Computed values

Calculations on CuS7SiSm3 (P6_3, no. 173) with DFT (r2SCAN) yield a shear modulus of 39.2 GPa, a Young's modulus of 100 GPa, a Poisson ratio of 0.27, a density of 5.06 g/cm³, a hydrostatic bulk modulus of 73.9 GPa and a universal anisotropy index of 0.11. As measured, it has a density of 5.143 g/cm³ (hexagonal, calculated from X-ray cell).
With r2SCAN+rVV10, we obtain for BaBr3Tl (Cmcm, no. 63) an energy above hull of 87 meV/atom, a cohesive energy of 3.63 eV/atom, a density of 5.10 g/cm³ and a formation energy with spin-orbit coupling of -1.790 eV/atom.
Calculations on O3TiTl2 (Pnma, no. 62) with r2SCAN shifted to the HSE06 gap yield a refractive index at long wavelengths of 2.27, an electronic permittivity of 5.16, a refractive index at 589 nm of 2.39, a birefringence at long wavelengths of 0.089, a birefringence at 589 nm of 0.103 and a Abbe number of 13.
Calculations on Nb6Te8Zn (P-3, no. 147) with DFT (r2SCAN) yield a quadrupole coupling size (Nb) of 27.0 MHz and a highest NQR line (Nb) of 4.39 MHz.
With DFT (r2SCAN), we obtain for Au2BaGa2Sn (P-3m1, no. 164) a states at the Fermi level per eV per atom of its element (Ba 5d) of 0.51, a states at the Fermi level per eV per atom of its element (Au 5d) of 0.094, a states at the Fermi level per eV per atom of its element (Ga 4s) of 0.047, a states at the Fermi level per eV per atom of its element (Ga 4p) of 0.42, a states at the Fermi level per eV per atom of its element (Sn 5s) of 0.093 and a states at the Fermi level per eV per atom of its element (Sn 5p) of 0.40.
Calculations on Rb4SnGeSe6 (P1) with r2SCAN+rVV10 yield a distance to the next valence band of 0.01 eV.
Calculations on BiO3Sr (R-3, no. 148) with DFT (r2SCAN) yield a sunlight absorbed by an opaque piece of 81 %, a daylight through a 10 nm film of 89 %, a width of hyperbolic range of 0.47 eV and a mean interband ε2 from 800 to 2500 nm of 3.2.
With r2SCAN+rVV10, we obtain for W(BO3)2 (C2/m) a hole mass (along b) of 1.2 m_e, a hole mass (at 5° from a) of 1.5 m_e and a hole mass (at 5° from the normal to the ab plane) of 15 m_e.
With GW (G0W0@r2SCAN), we obtain for CaSO4 (P6422) a calculated least direct gap of 9.39 eV, a quasiparticle weight at valence top of 0.81 and a quasiparticle weight at conduction bottom of 0.89.
With r2SCAN+rVV10, we obtain for CaMgSe4Sr2 (P2/m, no. 10) a hole mass (at 3° from the normal to the bc plane) of 0.52 m_e and a hole mass (across that direction) of 0.94 m_e.
Calculations on Ti2VGa3 (Immm) with DFT (r2SCAN) yield a quadrupole coupling size (V) of 6.74 MHz and a highest NQR line (V) of 1.43 MHz.
Calculations on LiMoO2 (R-3m, no. 166) with r2SCAN+U yield an electron density of states mass of 3.8 m_e, an effective density of conduction states at 300 K of 1.9e+20 per cm³, a distance to the next conduction band of its spin of 0.03 eV, a hole mass of 3.0 m_e, a hole density of states mass of 4.7 m_e and an effective density of valence states at 300 K of 2.5e+20 per cm³.
With DFT (r2SCAN), we obtain for CoGaLiTa (F-43m, no. 216) a mean electron effective mass of 3.00 m_e.
Calculations on Ni17Y2 (R-3m, no. 166) with DFT (r2SCAN) yield a net magnetic moment of 0.47 μB/atom. Experiment gives Ni17Y2 (P63/mmc) a saturation moment per atom of 0.26 μB.
With DFT (r2SCAN), we obtain for Ac2CuS6U (C2/m, no. 12) an electron mass (at 23° from the normal to the ab plane) of 2.8 m_e, an electron mass (along b) of 7.9 m_e and an electron mass (at 3° from [10−1]) of 10 m_e.
Calculations on Ga5PdZr (P4/mmm, no. 123) with DFT (r2SCAN) yield an interband ε2 (0.5 eV) of 69, an interband ε2 (0.75 eV) of 43, an interband ε2 (1 eV) of 29, an interband ε2 (1.25 eV) of 22, an interband ε2 (1.5 eV) of 21 and an interband ε2 (2 eV) of 24.